DFT results

[DFT-PBE] rock-salt hafnium(III) nitride [Fm3̄m], at 10 GPa: density of states within about 0.2 eV of the Fermi level = 0.301 states/eV per atom, mean Fermi velocity = 10.93 10⁵ m/s
[PBE+D3(BJ)] alpha-hafnium nitride bromide, at 8 GPa (remark: without LO-TO splitting): top optical phonon = 723 cm-1